According to r2SCAN+rVV10, a W atom (bonded to 6 F, and to O of the surface) of intact adsorbed WF6 on clean (100)-oriented MgO surface (adsorbate coverage of 0.71 per nm²) (remark: a bond of the surface opens) has a shortest bond length W-F of 1.86 Å, a longest bond length W-F of 1.93 Å, a bond length W-O (to the surface) of 1.94 Å and a height above the adsorbate-free surface's top heavy atom of 2.4 Å.
At the r2SCAN+rVV10 level, a W atom (bonded to 6 F, and to Si of the surface) of intact adsorbed WF6 on bare NiSi(010), in the setting Pnma, whose b is the shortest axis (coverage 0.89 per nm²) (remark: the thin slab distorts; the surface is metastable, as it has a lower form; partly dissociated, with a bond stretched by over 18%; at best metastable, as a reacted form is lower) shows a shortest bond length W-F of 1.83 Å, a longest bond length W-F of 2.25 Å, a bond length W-Si (to the surface) of 2.61 Å and a height above the adsorbate-free surface's top heavy atom of 2.6 Å.